{"compound": "tetragonal MgY₂Sc", "space_group": "P4/mmm", "method": "optPBE-vdW", "near-Fermi-level density of states (DOS, window half-width ≈ 0.2 eV) [states/eV per atom]": 1.582, "average band velocity magnitude at EF [10⁵ m/s]": 1.849, "VRH shear modulus G [GPa]": 17.93, "isotropic Young's modulus in the Voigt–Reuss–Hill (VRH) scheme [GPa]": 47.11, "elastic stiffness c11 [GPa]": 67.14, "elastic stiffness c12 [GPa]": 22.43}
{"compound": "cubic ScZrZn₂(110) surface", "space_group": "Fm3̄m", "system": "t_film = 4.7 Å", "method": "r2SCAN", "remark": "doubtful", "near-Fermi-level density of states (DOS, window half-width ≈ 0.2 eV) [states/eV per atom]": 1.289}
{"compound": "orthorhombic CoNi₂Te₂(010) surface", "space_group": "Ibam", "system": "t_film = 15.5 Å", "method": "HISS", "near-Fermi-level density of states (DOS, window half-width ≈ 0.2 eV) [states/eV per atom]": 0.329}
{"compound": "tetragonal YHf₄Ru₅(101) surface", "space_group": "P4/mmm", "system": "t_film = 12.7 Å", "method": "HSE06", "near-Fermi-level density of states (DOS, window half-width ≈ 0.2 eV) [states/eV per atom]": 0.232}